First-principles data

Crystal & Case & Method & Remark & Ga 1s BE shift (initial state only) vs. mean Ga BE of the defect-free film [eV] & Initial-state contribution to the Ga 1s binding energy shift, referenced to the same atom with no defect present [eV] \\
\hline
amorphous InGaZnO4 (cooled at 3 K/ps) & Ga atom (bonded to 4 O; to 5 O without the defect; 2.05 Å from the defect) at an O vacancy with one H 2.4 Å away (charge -1; as H on metal; the missing O was bonded to 2 Ga and 1 Zn; the metals nearest to the vacant site are Zn at 1.4 Å, Ga at 1.4 Å, Ga at 2.0 Å, Zn at 3.4 Å and Zn at 3.7 Å) & r²SCAN & not checked against measurements; a learned potential made the glass; it may ionize in a larger cell; metals trap two of the electrons, and in HSE06 such forms are almost never as stable as charge +1; without the cell's charged background, about 0.2 eV higher per unit of positive charge; with the core hole its sign may differ & 0.45 & 0.51 \\